DFT results

Q: What does r²SCAN give for Y6Ag4AlGa (C2/m, No. 12) (under biaxial strain of +2.4% in the (010) plane, other dimensions fixed)?
A: The mean distance to the closest neighbouring atom is 3.134 angstrom, the shortest Y–neighbor distance in the first coordination shell is 3.108 angstrom and the longest Y–X distance (X = first-shell neighbor) is 3.782 angstrom.

Task: estimate the HSE result for Li2Ge2S3 (C2/m, No. 12) (lattice parameters set to Li2Ge2Se3 values).
Answer: mean distance to the closest neighbouring atom 2.358 angstrom and mean distance d_avg of the 6 nearest atoms from the S site 2.674 angstrom

Task: estimate the HSE result for LaAsO4 (I4_1/amd, No. 141) (lattice parameters set to LaVO4 values).
Answer: mean distance to the closest neighbouring atom 1.827 angstrom and mean distance d_avg of the 4 nearest atoms from the As site 1.696 angstrom

Q: What does GGA-PBEsol give for Ti2CrCoPt2Al2 (Pmmm) (+1.5% uniaxial strain along [100], other dimensions held)?
A: The mean distance to the closest neighbouring atom is 2.595 angstrom, the shortest Al–neighbor distance in the first coordination shell is 2.590 angstrom and the longest Al–X distance (X = first-shell neighbor) is 3.100 angstrom.